First-principles data

According to DFT-r2SCAN, Ba4CeMn3O12 [R-3m] has a magnetic moment of 0.00 μ_B/atom.

According to r²SCAN+rVV10, BiBr3Xe [I4132] has a magnetic moment of 0.00 μ_B/atom.